crystal & space group & case & method & remark & result \\
\hline
Pb3ZrHfSnO9 & Pm & - & DFT-r2SCAN & - & hole effective mass m$_{h}$* harmonically averaged over directions 0.795 m_e; energy relative to the composition-weighted average of Pb$_{3}$ZrSn$_{2}$O$_{9}$ and Pb$_{3}$ZrHf$_{2}$O$_{9}$ in their Amm2 forms -3.981 meV atom⁻¹ \\
ordered InSe$_{0.5}$S$_{0.5}$ & No. 160 & sheet, 1 layer thick & PBE+D3(BJ) & doubtful & hole effective mass m$_{h}$* harmonically averaged over directions 3.848 m_e \\